Calculated properties

At the PBEsol level, ordered Zn0.75Cd0.25O (Pm-3m) (remark: doubtful: it includes the strain energy of another functional's geometry) shows a ΔH_mix relative to CdO (Fm-3m) and ZnO (Fm-3m) of 91.86 meV atom⁻¹.